DFT results

Calculations on the gas-phase protolysis Ni(CH2CHCH2)Cp + CH3C(O)OH → Ni(CH3C(O)O)Cp + CH3CHCH2 with PW6B95-D3(BJ)//ωB97X-D3(BJ) (remark: the same calculation in ωB97M-V missed its lab check on activation energies; spin-contaminated; part of the path wasn't followed, so the barrier may be higher) yield a ΔH‡ (298 K, singlet path, vs. separated reactants) of 69.5 kJ mol⁻¹.
Calculations on a single W adatom on two layers of pseudomorphic Re on Ru(0001) with r²SCAN+rVV10 (remark: the added element's arrangement is assumed) yield a d_min(adatom–Re) at the saddle point of the lowest-energy hopping path of 2.35 Å, an elevation above the unadsorbed surface's outermost atom at the activated state of the easiest hop of 1.86 Å, a Bader charge at the transition state for the most favourable hop of 0.18 e and a magnitude of the Hirshfeld atomic spin population N↑ − N↓ of the adatom at the easiest hop's saddle point of 0.00 Bohr magnetons.
Calculations on a stack of MoSe2, WSe2 and WSe2 (bottom to top) in AbA BaB CbC stacking (atomic planes listed from the bottom, A/B/C for anions, layers strained to share one in-plane unit cell) with optB86b-vdW (remark: not checked against measurements; sensitive to the choice of valence shells) yield a per-interface interlayer cohesive energy of 25.02 meV/Å².
Calculations on Hf-site Si near the a-HfO₂/a-SiO₂ interface (0.3 Å deep in the a-HfO₂ layer measured from interface 2, bonded to 7 O) with TASK (remark: one site in one model; a metastable level in HSE06; the glass itself may hold the carrier; involves a charge at which the stack's own anions bond to each other; not converged with the cell's size; the same calculation in HSE06 missed its lab check) yield a thermodynamic transition level ε(+2/+1) relative to the valence band maximum of amorphous HfO₂ of 0.52 eV.